Within MACE-MPA-0 (machine-learned potential), Al1 Lu1 O1 Y2 in P4/mmm (at 10 GPa) is found to have a frequency of the lowest Γ-point optical mode (negative values denote imaginary frequencies) of 97.08 1/cm. Ba2SrMn2O8 in R-3m (+1.5% biaxial strain in the (0001) plane) was studied in r²SCAN, where its frequency of the lowest Γ-point optical mode (negative values denote imaginary frequencies) equals -53.78 1/cm. Within GGA-PBEsol, As2 Ca1 Cu4 in R-3m (shear strain of +6.75% between the [0001] and [1-100] directions) is found to have a frequency of the lowest Γ-point optical mode (negative values denote imaginary frequencies) of 62.78 1/cm. BaInGa2Ge in Imm2 was studied in GGA-PBEsol, where its frequency of the lowest Γ-point optical mode (negative values denote imaginary frequencies) equals 61.87 1/cm, its λ equals 0.413 and its mean free path l_e of conduction electrons at 300 K equals 8.666 nm. Pb1 Pt1 S3 Se1 in C2/m was studied in GGA-PBEsol, where its frequency of the lowest Γ-point optical mode (negative values denote imaginary frequencies) equals 43.18 1/cm. cubic antiperovskite Mg3NSb (at 10 GPa) was studied in GGA-PBEsol, where its frequency of the lowest Γ-point optical mode (negative values denote imaginary frequencies) equals 181.9 1/cm and its birefringence n_∥ − n_⊥ relative to the optic axis equals 0.000. Within GGA-PBEsol, Ga1 I1 O6 Pb1 in P312 (under biaxial strain of +1% in the (0001) plane) is found to have a frequency of the lowest Γ-point optical mode (negative values denote imaginary frequencies) of 79.02 1/cm, a mean clamped-ion dielectric constant of 4.756 and an orientationally averaged refractive index in the long-wavelength limit of 2.181. Mo4W5 in P-3m1 (on the lattice of Ta4W5) was studied in PET-OMat-S (machine-learned potential), where its frequency of the lowest Γ-point optical mode (negative values denote imaginary frequencies) equals 105.3 1/cm. Within GGA-PBEsol, Cu1 Ta1 Ti2 in P4/mmm is found to have a frequency of the lowest Γ-point optical mode (negative values denote imaginary frequencies) of 134.4 1/cm. Within GGA-PBEsol, H1 Na1 P1 Rb1 in P3m1 is found to have a frequency of the lowest Γ-point optical mode (negative values denote imaginary frequencies) of 83.46 1/cm, a mean clamped-ion dielectric constant of 4.923 and an orientationally averaged refractive index in the long-wavelength limit of 2.219. Mg1 S4 Sr1 in I222 was studied in r²SCAN, where its frequency of the lowest Γ-point optical mode (negative values denote imaginary frequencies) equals 97.16 1/cm, its mean clamped-ion dielectric constant equals 5.299 and its orientationally averaged refractive index in the long-wavelength limit equals 2.302. Within DFT-LDA, Cu3 N1 in Pm-3m is found to have a frequency of the lowest Γ-point optical mode (negative values denote imaginary frequencies) of 91.25 1/cm. Pb4CdSTe4 in R-3m (+3% uniaxial strain along [1-100], other dimensions held) was studied in GGA-PBEsol, where its frequency of the lowest Γ-point optical mode (negative values denote imaginary frequencies) equals 20.10 1/cm. Fr1 Se2 Y1 in R-3m (-0.8% [11-20] uniaxial strain) was studied in GGA-PBEsol, where its frequency of the lowest Γ-point optical mode (negative values denote imaginary frequencies) equals 48.57 1/cm. Within r²SCAN, In1 Ir1 Mg1 Zr1 in F-43m (+3% [110] uniaxial strain) is found to have a frequency of the lowest Γ-point optical mode (negative values denote imaginary frequencies) of 116.4 1/cm, a mean clamped-ion dielectric constant of 19.00 and an orientationally averaged refractive index in the long-wavelength limit of 4.359. Within GGA-PBEsol, F1 Na1 Rb2 Te1 in P4/mmm (remark: doubtful) is found to have a frequency of the lowest Γ-point optical mode (negative values denote imaginary frequencies) of -43.60 1/cm, a mean clamped-ion dielectric constant of 4.183 and an orientationally averaged refractive index in the long-wavelength limit of 2.045.